{"compound": "scandium niobium carbide ScNbC₂", "space_group": "R-3m", "system": "(11-20) slab, 6.4 Å thick film", "method": "DFT (r2SCAN)", "DOS at the Fermi level [states/eV per atom]": 0.122}
{"compound": "Ti-Ru-Ni compound Ti₄Ru₅Ni", "space_group": "P4/mmm", "method": "DFT (PBE)", "density of states within about 0.4 eV of the Fermi energy [states/eV per atom]": 0.745, "degree of spin polarisation around EF [%]": -13.42, "maximum spin magnetic moment on a single atom [μB]": 0.613}